Simulation summary

* amorphous Si₃N₄, surface groups: 4.3 NH₂/nm² + 4.3 NH/nm², reaction Ru(tmm)(CO)3 → Ru(tmm)(CO)2* + CO (Ru(tmm)(CO)3 = tricarbonyl(trimethylenemethane)ruthenium) at a full inhibitor layer of 1,2,4-triazole (bound by triazole + NH2* → C2H2N3* + NH3; 3.4 per nm²), less one molecule per cell,, surface cell area 1.16 nm²: r²SCAN+rVV10 (remark: one patch of a glass that a learned potential made; the slab has a lower form) d_TS(Ru–N), reacting atoms 3.05 angstrom, d_TS(Ru–C), reacting atoms 3.11 angstrom
* bare Ru(0001), reaction [C6H17N2Si]* + Ru(dmbd)(CO)3 → [C6H17N2Si]Ru(dmbd)(CO)2* + CO (Ru(dmbd)(CO)3 = tricarbonyl(2,3-dimethylbutadiene)ruthenium) at a full inhibitor layer of bis(dimethylamino)dimethylsilane (bound by SiMe2(NMe2)2 → SiC6H17N2* + ½ H2; 1.9 per nm²), 1.57 nm² cell: r²SCAN+rVV10 (remark: an unconfirmed saddle) d_TS(Ru–N), reacting atoms 2.85 angstrom, d_TS(Ru–C), reacting atoms 2.53 angstrom
* methylated a-SiO₂ (SiOCH model) with 2.8 Si-CH₃ and 1.4 OH per nm², reaction [C4H12NSi]* + Ru(tmm)(CO)3 → [C4H12NSi]Ru(tmm)(CO)2* + CO (Ru(tmm)(CO)3 = tricarbonyl(trimethylenemethane)ruthenium) at a full inhibitor layer of bis(dimethylamino)dimethylsilane (bound by SiMe2(NMe2)2 + H* → SiC4H12N* + C2H7N; 0.7 per nm²), surface cell area 1.45 nm²: r²SCAN+rVV10 (remark: an unconfirmed saddle; one patch of a glass that a learned potential made; the slab may have a lower form) d_TS(Ru–N), reacting atoms 2.89 angstrom, d_TS(Ru–C), reacting atoms 2.70 angstrom